First-principles data

NiAl2 [I4/mmm] (+2.25% shear, axes [001] and [100]) was studied in GGA-PBEsol, where its DOS near EF (about ±0.2 eV) equals 0.263 states/eV per atom, its average band velocity magnitude at EF equals 7.917 10⁵ m/s, its strain energy equals 2.343 meV atom⁻¹ and its stress in shear equals 2.567 GPa.